r2SCAN predicts that InSn2SbO8 (Immm) has an orientation-averaged dn/dp of -5.56 10⁻³ per GPa, a largest stress-optical coefficient of 7.01 per TPa, a max. AOFM for longitudinal acoustic waves of 4.09 10⁻¹⁵ s³/kg and a highest value of the Brillouin figure n⁷p²/(ρv) of 393.4 10⁻⁹ m² s/kg.

r2SCAN predicts that Nd3Ga5O12 (Ia-3d) has an orientation-averaged dn/dp of -0.86 10⁻³ per GPa, a largest stress-optical coefficient of 3.24 per TPa, a max. AOFM for longitudinal acoustic waves of 0.53 10⁻¹⁵ s³/kg and a highest value of the Brillouin figure n⁷p²/(ρv) of 1.7 10⁻⁹ m² s/kg.